DFT results

| crystal | system | theory | remark | BE(Mo 3d5/2) relative to the Fermi edge with single-line experimental calibration [eV] | Mo 3d5/2 binding energy shift relative to the substrate peak [eV] |
|---|---|---|---|---|---|
| half-monolayer (2×1) phase of O in triply coordinated sites on Mo(110) | surface Mo atom (bonded to O and 10 Mo, and to Cl of the adsorbate; 1.1 Å below the adsorbate-free surface's top heavy atom; one of 4 alike) beside reacted TaCl5 (split into Cl4Ta (on Mo and O) and Cl (on Mo)), adsorbate coverage of 0.89 per nm² | RPBE ΔSCF on r2SCAN+rVV10 geometries | its lab check passed, but had no case like this; other products may be lower | 228.05 | 0.15 |